We ran r²SCAN+D3(BJ) on the (10-10) surface of C14 HfAl2 [P63/mmc] (4.5 Å film) and found that its DOS within ~0.2 eV of EF is 0.720 states/eV per atom.

We ran DFT (PBEsol) on a neutral vacancy on the Ta sublattice (next to 12 Co, 3 Nb and 1 Ti) in Co8NbTa2Ti [No. 156] (36 atoms per supercell, pure elements as reference) and found that its E_f is 2.60 eV.

When GaO3Sc [No. 148] is calculated with DFT (PBEsol), the crystallographic density Dx is 5.016 g/cm^3, the nearest-neighbor distance averaged over all atoms is 2.001 Å, the unit cell dimension a is 5.234 Å, the lattice constant c is 13.62 Å, the avg. distance from Sc to its 6 NNs is 2.144 Å and the avg. distance from Ga to its 6 NNs is 1.996 Å.

When the (11-20) surface of Ga5P3As2 [R3m] (7.8 Å film) is calculated with DFT (PBEsol), the nearest-neighbor distance averaged over all atoms is 2.362 Å, the distance between the top and bottom atomic planes of the slab is 6.613 Å and the minimum atomic pair distance r_min is 2.320 Å.

We ran DFT (PBEsol) on AuCl2CsI [No. 69] and found that its E_form is -1.04 eV per atom.

We ran rVV10 on a two-dimensional structure of NbPdSe6Ta [No. 8] (number of layers: 2) and found that its calculated E_gap is 0.00 eV.

We ran DFT (PBEsol) on the (001) surface of MnAl12 [Im-3] (11.1 Å film) and found that its surface energy is 1.33 J m⁻².

We ran DFT (PBE) on CoFe2Ni [No. 123] and found that its unit cell dimension a is 2.915 Å, its lattice constant c is 5.462 Å, its crystallographic density Dx is 8.207 g/cm^3, its nearest-neighbor distance averaged over all atoms is 2.471 Å and its minimum atomic pair distance r_min is 2.471 Å.

We ran DFT (PBEsol) on the (0001) surface of hexagonal Rb3Sb [P63/mmc] (16.7 Å film) and found that its surface energy is 0.18 J m⁻².

We ran vdW-DF-cx on a F-for-O substitution (next to 1 Nb and 2 V) in NbO4V [No. 44] (12.5% F substitution) (remark: doubtful: the average over energy may be far from the value at the Fermi level itself, and can even change the other way) and found that its DOS within ~0.4 eV of EF is 0.330 states/eV per atom and its spin polarization ratio near the Fermi energy is 47.07 %.

When the (001) surface plane of Ag2Li [No. 10] (d_slab = 20.2 Å) is calculated with optB86b-vdW, the calculated E_gap is 0.00 eV.

When the (11-20) surface plane of C2GaNb [No. 164] (d_slab = 8.8 Å) is calculated with DFT (PBEsol), the calculated E_gap is 0.00 eV.

When a two-dimensional structure of hafnium ditelluride [No. 164] (number of layers: 5) is calculated with DFT-LDA, the work function φ is 5.04 eV.

When a neutral vacancy on the Na sublattice in rock salt sodium fluoride (32 atoms per supercell) is calculated with DFT (PBEsol), the highest spin magnetic moment among all atomic sites is 0.092 Bohr magnetons.

We ran r2SCAN meta-GGA on a Cl-for-C substitution in B4C2La [No. 38] (1 out of 8) and found that its DOS within ~0.4 eV of EF is 0.111 states/eV per atom.

We ran DFT (PBEsol) on the (010) surface plane of HfO4Sn [No. 11] (d_slab = 3.5 Å) and found that its calculated Eg (direct) is 2.776 eV.

We ran DFT (PBE) on the (100) surface plane of Hf4N3 [No. 139] (d_slab = 9.1 Å) and found that its nearest-neighbor distance averaged over all atoms is 2.207 Å, its distance between the top and bottom atomic planes of the slab is 6.981 Å and its minimum atomic pair distance r_min is 2.148 Å.

We ran r2SCAN meta-GGA on a Mn-for-Zn substitution in CuO2Zn [No. 115] (1 out of 8) (remark: doubtful: it includes the strain energy of another functional's geometry) and found that its substitutional energy is -1.20 eV.

When a neutral vacancy on the Ga sublattice (site 1 of 4) in ordered Ga0.5Al0.5P0.625As0.375 [No. 1] (32 atoms per supercell) is calculated with r²SCAN+D3(BJ) (remark: doubtful), the M_tot per cell is 1.071 Bohr magnetons.

We ran AM05 on a (11-20)-cut slab of Al2Si2Sr (slab thickness of about 8 Å, indexed in the ordered cell, Sr atoms nearest the surface replaced with Y) (remark: doubtful) and found that its DOS within ~0.2 eV of EF is 0.460 states/eV per atom.

We ran DFT (PBE) on the (11-20) surface plane of ordered In0.8Ga0.2P [No. 160] (d_slab = 4.2 Å) and found that its nearest-neighbor distance averaged over all atoms is 2.454 Å, its distance between the top and bottom atomic planes of the slab is 2.644 Å and its minimum atomic pair distance r_min is 2.310 Å.

We ran rigid-ion Morse (force field) on the (11-20) surface plane of wurtzite magnesium oxide [No. 186] (d_slab = 9.9 Å) and found that its surface energy is 1.28 J m⁻². In experiments on MgO (Fm-3m), the mean surface energy is 1 J/m² (298 K, in vacuum).

We ran r2SCAN meta-GGA on a two-dimensional structure of r-boron nitride [No. 160] (1 monolayer) and found that its ionisation energy is 6.06 eV.

We ran r2SCAN meta-GGA on neutral Nb on the Ta site in ordered Ta0.25Nb0.75N [No. 25] (32 atoms per supercell, pure elements as reference) and found that its E_f is -0.19 eV.

We ran PET-MAD-S 1.6 (machine-learned potential) on a two-dimensional structure of ordered GeS0.25Te0.5Se0.25 (remark: doubtful: it relaxed to a cell whose proportions differ from the given one's by over 8%) and found that its E_form is -0.05 eV per atom.

We ran DFT (PBE) on the (11-20) surface plane of AuInTe2 [No. 160] (d_slab = 6.9 Å) and found that its nearest-neighbor distance averaged over all atoms is 2.737 Å, its distance between the top and bottom atomic planes of the slab is 5.327 Å and its minimum atomic pair distance r_min is 2.682 Å.

We ran WC on Al3GaN2As2 [Fmm2] and found that its DOS within ~0.4 eV of EF is 0.160 states/eV per atom.

We ran PBE+D3(BJ) on a two-dimensional structure of CuO2Sn [No. 99] (number of layers: 4) (remark: doubtful) and found that its work function φ is 5.17 eV.

When Hg3SnS4 [Cmmm] is calculated with AM05, the DOS within ~0.4 eV of EF is 0.231 states/eV per atom.

We ran RPBE on a neutral vacancy on the Si sublattice in ordered Si0.5Ge0.5 [No. 51] (-1.2% equibiaxial strain in (100) ∥ cubic {110}, supercell size: 32 atoms, μ at the Si-rich limit) (remark: doubtful: it includes the strain energy of another functional's geometry) and found that its E_f is 2.44 eV.

We ran DFT (PBEsol) on the (10-10) surface plane of lonsdaleite-type tin (8.0-Å-thick slab passivated with hydrogen) and found that its electron affinity (EA) is 3.94 eV.

When In2GaAlSbAs3 [Pmm2] is calculated with DFT-LDA, the modulus of rigidity (Hill average) is 31.75 GPa, the isotropic Young's modulus in the Voigt–Reuss–Hill (VRH) scheme is 81.39 GPa, the highest Γ-point phonon frequency of the simulation cell is 333.9 1/cm, the In2GaAlSb4–In2GaAlAs4 mixing energy (Pmm2 endmembers as reference) is 7.632 meV per atom, the polycrystalline Poisson's ratio ν (Hill average) is 0.282 and the empirically predicted hardness HV is 4.794 GPa.